harmonic transition-state theory on r²SCAN+rVV10//rev-vdW-DF2 gives the CH₂CC* → CHCC* + H* step on Al-terminated D0₂₃-ZrAl₃(110) (remark: the same calculation in rev-vdW-DF2 missed its lab check on barriers) a log10(k1/s⁻¹), forward step, T = 200 °C of 0.8, a log10(k1/s⁻¹), forward step, T = 300 °C of 3.0 and a log10(k1/s⁻¹), forward step, T = 400 °C of 4.5. optB88-vdW//rev-vdW-DF2 predicts that an adlayer of Me-amd on Al/Ru-terminated RuAl(110) (1.77 nm² cell, Me-amd: N,N'-dimethylacetamidinate) (remark: not checked against measurements; a forced packing, past saturation) has an E_f/adsorbate (mean) at 3.9 per nm², gas references CH₄, NH₃ and H₂ of 3.27 eV. r2SCAN meta-GGA gives an O vacancy holding one H (charge 0; as H on metal; the missing O was bonded to 3 In; nearest metals In at 2.0 Å, In at 2.0 Å, In at 2.3 Å, Zn at 2.8 Å and Zn at 3.0 Å) in amorphous oxide with a metal composition of In:Ga:Zn = 4:2:3 (remark: not checked against measurements; a learned potential made the glass; it may ionize in a larger cell; this form is never the stable one in HSE06) an rms EPR linewidth ΔB_rms (whole pattern, In, Ga and H hyperfine structure) of 42.1 mT, a standard deviation of the complete electron paramagnetic resonance line shape from hyperfine coupling to all indium, gallium and hydrogen nuclei but the single largest contributor of 28.0 mT and a normalized participation ratio of the spin density (~170-atom cell) of 0.051. PBEsol ΔSCF on r²SCAN+rVV10 geometries predicts that a Br atom (no bond to the surface; accepting 2 H bonds from N) of reacted HBr (split into Br (with no bond to the surface) and H (on N)) on (101)-oriented α-cristobalite SiO₂ with 4.9 × 10¹⁴ surface NH₂ groups/cm² (coverage 0.61 per nm²) (remark: its lab check passed, but had no case like this; one of several forms of this termination; the surface is metastable, as it has a lower form; other products may be lower) has a BE(Br 3d5/2) relative to E_vac of the surface prior to adsorption (single-line experimental calibration) of 71.54 eV. RPBE on rescaled r²SCAN geometries gives a single N atom inserted into amorphous TiN (mean over cells, most stable site half filled in equilibrium with ideal N2 gas) (remark: not checked against measurements; a most stable site has a host atom moved to another place, and a lower one may have been missed; a learned potential made the glass) a log₁₀(P_gas/1 bar) at T = 25 °C of -46.4, a log₁₀(P_gas/1 bar) at T = 100 °C of -35.3 and a log₁₀(P_gas/1 bar) at T = 400 °C of -15.6. HSE06 hybrid DFT predicts that a vacancy on the O sublattice next to a Si-for-Hf substitution in ferroelectric orthorhombic HfO₂ (charge -3, spin 1/2, on the O site with 3 Hf at a mean 2.10 Å, about C1 symmetry, nucleus: O with 1 Si at 1.79 Å and 2 Hf at 2.08 to 2.11 Å, 1.79 Å from the atom with the most spin) (remark: the electron may be partly the host's own) has a ¹⁷O A-tensor eigenvalue of smallest magnitude of -22.3 MHz, an intermediate-magnitude principal value of the ¹⁷O hyperfine tensor of -22.7 MHz, a largest-magnitude principal value of the ¹⁷O hyperfine tensor of -33.0 MHz and an A_iso^core(¹⁷O) of 2.33 MHz. r2SCAN meta-GGA predicts that an O atom (bonded to 1 In, 1 Ga and 1 Zn; 3.64 Å from the defect) at an O vacancy holding one H (charge -1; as H on metal; the missing O was bonded to 2 Ga and 1 Zn; nearest metals Ga at 1.4 Å, Zn at 1.9 Å, Ga at 2.3 Å, Ga at 3.0 Å and Zn at 3.4 Å) in non-crystalline InGaZnO₄ (remark: not checked against measurements; a learned potential made the glass; it may ionize in a larger cell; metals trap two of the electrons, and in HSE06 such forms are almost never as stable as charge +1; without the cell's charged background, about 0.2 eV higher per unit of positive charge; with the core hole its sign may differ) has an initial-state O 1s core-level binding energy shift relative to the O average in the defect-free film of -0.61 eV and an initial-state ΔBE(O 1s) vs. the same atom without the defect of -0.23 eV. optB88-vdW//rev-vdW-DF2 gives Cu(iPr-amd) adsorbed on Al/Cu-terminated θ-CuAl2(101) (iPr-amd: N,N'-diisopropylacetamidinate) (remark: the same calculation in rev-vdW-DF2 missed its lab check on binding energies) a ΔG of adsorption at 200 °C and a pressure of 10 Pa, harmonic adsorbate model of -2.89 eV, a ΔG of adsorption at 300 °C and a pressure of 10 Pa, harmonic adsorbate model of -2.56 eV and a ΔG of adsorption at 400 °C and a pressure of 10 Pa, harmonic adsorbate model of -2.24 eV. r²SCAN on HSE06 geometries gives Cd on Ga's site next to a vacancy of N in wurtzite GaN in P63mc (charge +1, spin 1/2, about Cs symmetry, nucleus: Ga with 4 N at 1.93 to 1.99 Å, 6.23 Å from the atom with the most spin, mean of 2 alike) (remark: this charge is never the stable one; rough, as it's sensitive to the k-mesh; the isotropic part lacks core polarization; in a test radical the isotropic part was over 25% off the all-electron value) a Fermi contact term for ⁶⁹Ga of 24.8 MHz and a b(⁶⁹Ga) (axial hf term, A∥ = a + 2b) of 1.60 MHz. GGA-PBEsol predicts that an interstitial Al atom in c-BN (charge +1) (remark: from a small supercell, whose images affect the defect strongly) has a smallest eigenvalue of the on-site force-constant matrix of Al of 32.0 eV/Å², an on-site force constant of Al along the intermediate principal axis of 35.0 eV/Å² and an on-site spring constant k_max of aluminum in the direction of greatest stiffness of 37.3 eV/Å². r2SCAN meta-GGA gives MgAl2O4 in Fd-3m (spinel structure, in shear on (111) along [-1-12], other stresses relaxed) (remark: not checked against measurements; approximate; only a few wavevectors were tested) a critical true stress σc (elastic instability occurs first) of 18.9 GPa and an engineering shear strain at which the crystal first becomes unstable of 22.5 %. LAK on r²SCAN geometries predicts that an In atom (bonded to 6 O; 3.11 Å from the defect) at interstitial H (charge -1; as a hydroxyl; nearest metals Ga at 2.4 Å, In at 2.5 Å, In at 2.6 Å, Ga at 2.9 Å and In at 3.1 Å) in amorphous oxide with a metal composition of In:Ga:Zn = 3:1:1 (remark: such values missed their lab check, which had only other elements; a learned potential made the glass; it may ionize in a larger cell; metals trap two of the electrons, and in HSE06 such forms are almost never as stable as charge +1; includes a lasting rearrangement of the glass) has a ¹¹⁵In NQCC (C_Q) of 109 MHz. ωB97M-V//r²SCAN+rVV10 gives the etch step *SH + *SH → *S + H2S(g) (H2S forming from SH and a neighbouring SH; once the site has reacted with 2 HF) on bare ZnS(110) of the F4̄3m zinc-blende polymorph (1.22 nm² cell) (remark: not checked against measurements; a higher saddle may lie on the way; a lower path may exist; the initial surface may have a lower form; the saddle covers only a later part of the step; the saddle may be that of another motion) an activation energy from the initial state of 1.56 eV. ωB97X-D3(BJ) predicts that the initial complex of RhCl₃ with GeH₄ on the gas-phase ligand-exchange pathway to RhHCl₂ + GeH₃Cl (singlet) has a length of the Rh–Cl bond that is cleaved in the reaction of 2.22 Å, a Rh-Cl Mayer bond order (bond broken by the reaction) of 1.02, a length of the Ge–H bond that is cleaved in the reaction of 1.64 Å, a Ge-H Mayer bond order (bond broken by the reaction) of 0.61, a Rh–H distance (bond formed in the reaction) of 1.86 Å and a Mayer bond order (MBO) of the Rh–H bond created during the reaction of 0.31. optB86b-vdW on r²SCAN geometries gives a Sb-for-Ti substitution in CTi in Fm3̄m, no. 225 (rich limits set by the pure elements or spontaneous vacancies, ignoring other compounds) (remark: not checked against measurements) a Sb impurity formation energy in the Ti-rich limit, referenced to bulk Sb of 6.03 eV and a Sb impurity formation energy in the C-rich limit, referenced to bulk Sb of 5.16 eV. r2SCAN meta-GGA predicts that B on Al's site next to Mg on Al's site in wurtzite AlN in P63mc (charge 0, Cs symmetry, local vibrational mode: the 2nd highest of 3) (remark: may lie within the host's longitudinal optical band) has a fraction of the mode's kinetic energy localized on the defect's B atom of 0.51, a KE(N)/KE(mode) for N at 1.55 Å from defect B (higher ratio of 2 such atoms) of 0.09, a KE(N)/KE(mode) for N at 1.55 Å from defect B (lower ratio of 2 such atoms) of 0.09, a modal KE fraction (N neighbour, 1.47 Å from defect B) of 0.06 and a vibration angle of the defect's B atom with respect to the c-axis of 89 °. HSE06 ΔSCF on r²SCAN geometries predicts that a Ga atom (with a share of the trapped electrons; neighbours O at 1.87, 1.93 and 2.01 Å; nearest metal In at 2.56 Å; 3.28 Å from the defect) at interstitial H (charge -1; as a hydroxyl; nearest metals In at 2.4 Å, Ga at 2.5 Å, Ga at 2.7 Å, In at 2.8 Å and In at 2.8 Å) in amorphous oxide with a metal composition of In:Ga:Zn = 1:4:1 (remark: not checked against measurements; a learned potential made the glass; metals trap two of the electrons, and in HSE06 such forms are almost never as stable as charge +1; includes a lasting rearrangement of the glass; without the cell's charged background, about 0.2 eV higher per unit of positive charge) has a Ga 2p XPS binding energy shift vs. the mean over Ga atoms in the defect-free film of -0.46 eV. r2SCAN meta-GGA gives an Au-for-Ti substitution in rutile (O₂Ti) (net spin 1 μB at charge 0 and 0 μB at charge -1, in a metastable form at charge 0 and -1) (remark: one charge is never the lowest (negative U); depends on the cell's size; a lower state was found) a generalized coordinate change ΔQ, charge states 0/-1 of 2.18 amu^½ Å and a maximum ionic displacement between the 0 and -1 charge states of 0.25 Å. r2SCAN meta-GGA gives O_i near the a-Al₂O₃/a-InGaZnO₄ interface (6.0 Å into the amorphous InGaZnO4 from interface 2, bonded to 2 O at charge +2, bonded to 1 Ga + 3 In + 1 Zn at charge -2) (remark: one site in one model; includes a wider rearrangement of the stack; the defect moves or rebonds away from this site; not converged with the cell's size; the same calculation in HSE06 missed its lab check) an effective electron correlation energy, U_eff, of the defect in charge state +1 of 0.02 eV and an effective electron correlation energy, U_eff, of the defect in charge state -1 of -0.65 eV. rev-vdW-DF2 gives the reaction Rh(acac)(cod)* → Rh(acac)* + cod* on Rh(211) precovered with 1.1 acac per nm² (1.78 nm² cell, acac: acetylacetonate, cod: 1,5-cyclooctadiene) (remark: this method missed its lab check on clean surfaces' barriers; the barrier may be far too high, as the path may not begin at the reactant's lowest pose; close to its periodic image, so may depend on the cell's size; DFT didn't follow the whole path) an intrinsic activation energy of the surface step, from the adsorbed reactant of 1.11 eV and a TS energy vs. gas-phase reactant of -2.37 eV. r²SCAN+rVV10 on rev-vdW-DF2 geometries gives an ordered monolayer of C6H6O (R-OH → RO* + H*, R = phenyl, H* on a surface anion) on clean (11̄02) facet of α-phase Al₂O₃ (2.74 molecules per nm², 2 per cell) (remark: this kind of calculation missed its lab check; such changes were mostly too negative) a ΔΦ (vacuum level shift, no band bending) of -0.34 eV. r²SCAN+rVV10 predicts that the reaction Si-O + CH3OH → Si-OCH3 + H-O of one molecule with one Si-O bond in borophosphosilicate glass with three B and two P to 14 Si (modelled as Si28B6P4O75) (at the bond with the lowest transition state found) (remark: barely checked against measurements; the glass is a bond-switching model; probably about 0.2 eV too low, to judge by coupled cluster on molecules; a higher saddle may lie on the way) has an activation energy relative to the molecule's lowest-energy state next to the bond of 0.64 eV. r2SCAN meta-GGA gives CdTe in F-43m (in tension along [211], other stresses relaxed) a volumetric strain at a tensile strain of 1% of 0.3 %, a volumetric strain at a tensile strain of 2.5% of 0.8 %, a volumetric strain at a tensile strain of 5% of 1.6 %, a volumetric strain at a tensile strain of 7.5% of 2.4 %, a volumetric strain at a tensile strain of 10% of 3.1 % and a volumetric strain at a tensile strain of 12.5% of 4.0 %. optB88-vdW//rev-vdW-DF2 gives C₂H₅ on (CH₃)₃CN/Mo(110) at a precoverage of 2.9 (CH₃)₃CN/nm² (1.75 nm² cell) (remark: the same calculation in rev-vdW-DF2 missed its lab check on clean surfaces) a reaction energy of formation from gaseous CH₄ and gaseous H₂ of 0.76 eV.